Calculated properties

| crystal | symmetry | system | functional | remark | result |
|---|---|---|---|---|---|
| CdMgSe2 | Pmc21, No. 26 | - | r2SCAN+rVV10 | - | convex hull distance ΔE_hull 12 meV/atom; cohesive energy 3.23 eV per atom; ρ 4.50 g/cm^3 |
| sinoite (disilicon dinitride oxide) | - | O 1s core-level photoemission | HSE06 hybrid DFT | - | binding energy relative to the valence band maximum 528.76 eV |
| N2H7VO5P | P21, No. 4 | - | r2SCAN+U+rVV10 and HSE06 | signs depend on the cell's orientation | e34 component of the piezoelectric stress tensor 0.10 C/m2; e36 component of the piezoelectric stress tensor -0.02 C/m2 |
| Mn2Ge3O8 | C2/m, No. 12 | - | r2SCAN+U | - | volume per atom 11 Å3/atom |
| CrAlCa2O5 | Ima2, No. 46 | - | r2SCAN+U and HSE06 | - | k²_max (thickness-shear mode) 2.0 %; highest e31,f under substrate clamping 0.85 C/m2; highest figure of merit for piezoelectric energy harvesting 4.9 GPa |
| MgLa6Ge2S14 | P3, No. 143 | 300 K | r2SCAN meta-GGA | - | 3rd-order/2nd-order force ratio in percent for thermal displacements with classical statistics 17; percentage share of four-phonon interactions in the scattering of heat-conducting phonons 3; wave-like tunneling share of κL in percent 10 |
| InCr5S8 | C2/m | - | r2SCAN meta-GGA | has imaginary modes; without LO-TO splitting | highest optical phonon frequency at Γ 379 1/cm |
| LiTmSiO4 | Pnma | - | r2SCAN meta-GGA | - | avg. on-site spring constant k of Li 40 N/m; avg. on-site spring constant k of Tm 272 N/m; avg. on-site spring constant k of Si 745 N/m; avg. on-site spring constant k of O 284 N/m |
| AgYSrSe3 | Cmcm, No. 63 | conduction electrons | r2SCAN with spin–orbit coupling | - | peak thermoelectric power factor per relaxation time at room temperature 4.5 ×10¹⁰ W/(m K² s); peak thermoelectric power factor per relaxation time at 600 K 14 ×10¹⁰ W/(m K² s); peak thermoelectric power factor per relaxation time at 900 K 25 ×10¹⁰ W/(m K² s) |
| scrutinyite (plumbic oxide) | - | 600 K | r2SCAN meta-GGA | - | 50% thermal conductivity accumulation frequency 52 1/cm; 90% thermal conductivity accumulation frequency 208 1/cm |
| bilayer ruthenate Ca3Ru2O7 | - | - | r2SCAN meta-GGA | - | vib. free energy (50 K) 60 meV/atom; vib. free energy (100 K) 58 meV/atom; vib. free energy (200 K) 50 meV/atom; vib. free energy (298 K) 33 meV/atom; vib. free energy (600 K) -55 meV/atom; vib. free energy (1000 K) -229 meV/atom |
| Cu2InBSe4 | I-4 | - | r2SCAN meta-GGA | - | maximum phonon frequency 547 1/cm; highest LO phonon frequency at Γ 531 1/cm; ⟨ωph⟩ 192 1/cm; equivalent Debye temperature for the first phonon frequency moment 369 K; widest phononic band gap 254 1/cm; ZPVE 35.8 meV/atom |
| tetragonal monostrontium ruthenate | I4/mcm, No. 140 | - | r2SCAN meta-GGA | has imaginary modes | largest imaginary phonon frequency -90 1/cm |
| YAs3O9 | Cc | - | r2SCAN meta-GGA | - | ε∞ 2.77; ionic dielectric constant 3.87; refractive index (RI) 1.66; double refraction 0.034; normal-incidence reflectivity from ε∞ 0.062; electronic polarizability αe 18.7 Å³ per formula unit |
| magnesium fluoroborate | C2/m, No. 12 | valence-band holes | HSE06 with spin–orbit coupling | The holes are so heavy that they may hop rather than move in bands, which the calculation assumes | peak thermoelectric power factor per relaxation time at room temperature 11 ×10¹⁰ W/(m K² s); peak thermoelectric power factor per relaxation time at 600 K 12 ×10¹⁰ W/(m K² s); peak thermoelectric power factor per relaxation time at 900 K 13 ×10¹⁰ W/(m K² s) |
| calcium borophosphate | P3121, No. 152 | - | r2SCAN meta-GGA | has imaginary modes | ε∞ 2.79; refractive index (RI) 1.67; double refraction 0.011; normal-incidence reflectivity from ε∞ 0.063; electronic polarizability αe 7.59 Å³ per formula unit; maximum polar-mode LO frequency ωLO 1278 1/cm |